harmonic transition-state theory on RPBE//rev-vdW-DF2 run on CH₃CH₂I* → CH₂CH₂I* + H* on ethylbenzene-precovered Ru(0001) (1.3 molecules/nm²), 1.59 nm² cell, PhEt: ethylbenzene (remark: any barrier to entering the layer is left out; may be too fast, as any rise to the separated fragments isn't counted; a reactant or product has no intact minimum; further bonds break past the saddle) finished: log10 of the reaction probability per collision from the gas (300 °C, if the layer doesn't block it) = -3.6
harmonic transition-state theory on rev-vdW-DF2 run on reaction MoH2Cp2* → MoH2(Cp)* + (Cp)* on Mo(110) precovered with 10.3 CO per nm², 1.75 nm² of surface per periodic cell (remark: this method missed its lab check on clean surfaces' barriers; the saddle has no imaginary mode on a rigid slab; any barrier to entering the layer is left out; may be too fast, as any rise to the separated fragments isn't counted) finished: log10 of the reaction probability per collision from the gas (300 °C, if the layer doesn't block it) = 0.0